DFT results

formula & space group & system & functional & remark & result \\
\hline
bixbyite indium(III) oxide & - & C replacing O neighboring W replacing In, charge state +3, C1 symmetry & DFT-r2SCAN & - & C-O bond distance at the defect site 1.520 angstrom; total magnetic moment (spin contribution) 0 Bohr magnetons \\
bare Ir(111) & - & C atom (in C4CrO4; bonded to O and Cr; one of 3 alike) of reacted Cr(CO)6 (split into C4CrO4 (on Ir) and 2 × CO (on Ir)), coverage 0.98 per nm² & r2SCAN+rVV10 & other products may be lower & carbon–oxygen bond length 1.14 angstrom; carbon–chromium bond length 1.87 angstrom; vertical distance above the highest heavy atom of the adsorbate-free surface 3.7 angstrom \\
Ru(0001)-(2×2) with 0.25 ML of O in hcp sites & - & C atom (bonded to O and Co, and to 3 Ru of the surface; one of 2 alike) of intact adsorbed CoCp(CO)2, adsorbate coverage of 0.99 per nm² & r2SCAN+rVV10 & - & carbon–oxygen bond length 1.24 angstrom; carbon–cobalt bond length 1.88 angstrom; min. C-Ru bond length (to surface) 2.12 angstrom; longest C–Ru bond length to the surface 2.20 angstrom; vertical distance above the highest heavy atom of the adsorbate-free surface 0.4 angstrom \\
monoclinic HfO2 & P21/c & C on O's site next to Lu on Hf's site, charge +2, at a 3-fold site of O, C1 symmetry & DFT-r2SCAN & - & length of the shortest C–O bond at the defect center 1.373 angstrom; total magnetic moment (spin contribution) 1 Bohr magnetons \\
clean Rh(111) & - & C atom (in C10H10Co2O4; bonded to O and Co, and to 3 Rh of the surface) of reacted dicobalt hexacarbonyl tert-butylacetylene (split into C10H10Co2O4 (on Rh) and 2 × CO (on Rh)), adsorbate coverage of 1.01 per nm² & r2SCAN+rVV10 & other products may be lower & carbon–oxygen bond length 1.22 angstrom; carbon–cobalt bond length 1.83 angstrom; min. C-Rh bond length (to surface) 2.15 angstrom; longest C–Rh bond length to the surface 2.33 angstrom; vertical distance above the highest heavy atom of the adsorbate-free surface 1.7 angstrom \\
quartz (silica) & P3221 & C replacing O, charge state +2, C1 symmetry & PBEsol at r2SCAN's lattice & further local modes may be missing & C-O bond distance at the defect site 1.272 angstrom \\
hydroxylated (0001) surface of α-Al2O3 with a bridging OH density of 15.3 nm⁻² & - & C atom (in C8H10O2Ru; bonded to O and Ru; one of 2 alike) of the adsorbed product of the step Ru(dmbd)(CO)3 → Ru(dmbd)(CO)2* + CO (dmbd = 2,3-dimethylbutadiene), adsorbate coverage of 0.73 per nm² & r2SCAN+rVV10 & the product may have lower forms & carbon–oxygen bond length 1.16 angstrom; carbon–ruthenium bond length 1.88 angstrom; vertical distance above the highest heavy atom of the adsorbate-free surface 2.7 angstrom \\
pristine CoSi2(111) terminated by a complete Si–Co–Si triple layer & - & C atom (in CO; bonded to O, and to Co of the surface) of reacted COS (split into CO (on Co) and S (on Co and Si)), adsorbate coverage of 0.91 per nm² & r2SCAN+rVV10 & other products may be lower & carbon–oxygen bond length 1.15 angstrom; C(adsorbate)-Co(surface) bond distance 1.74 angstrom; vertical distance above the highest heavy atom of the adsorbate-free surface 1.5 angstrom \\
RuAl(110) (clean surface) & - & C atom (in CO; bonded to O, and to 2 Ru of the surface) of reacted W(CO)6 (split into C4O4W (on Al and Ru) and 2 × CO (on Ru)), adsorbate coverage of 1.00 per nm² & r2SCAN+rVV10 & other products may be lower & carbon–oxygen bond length 1.18 angstrom; min. C-Ru bond length (to surface) 1.88 angstrom; longest C–Ru bond length to the surface 2.29 angstrom; vertical distance above the highest heavy atom of the adsorbate-free surface 1.6 angstrom \\
Mo(110) with half a monolayer of O adsorbed at three-fold hollows in a (2×1) pattern & - & C atom (in C8H10O2Ru; bonded to O and Ru) of reacted tricarbonyl(2,3-dimethylbutadiene)ruthenium (split into C8H10O2Ru (on Mo and O) and CO (on Mo)), adsorbate coverage of 0.89 per nm² & r2SCAN+rVV10 & other products may be lower & carbon–oxygen bond length 1.15 angstrom; carbon–ruthenium bond length 1.86 angstrom; vertical distance above the highest heavy atom of the adsorbate-free surface 2.1 angstrom \\
OH/H-terminated Si0.5Ge0.5(100) (OH on Si and H on Ge of each dimer, alternating sides along the row) & - & C atom (in C5H8O2; bonded to O and 2 C, and to Ge of the surface) of reacted acetylacetone (enol) (inserted into a surface Ge-Si bond), adsorbate coverage of 0.82 per nm² & r2SCAN+rVV10 & one random arrangement of the alloy; other products may be lower & carbon–oxygen bond length 1.44 angstrom; minimum C–C bond length 1.50 angstrom; largest bond length d(C–C) 1.52 angstrom; C(adsorbate)-Ge(surface) bond distance 2.04 angstrom; vertical distance above the highest heavy atom of the adsorbate-free surface 0.2 angstrom \\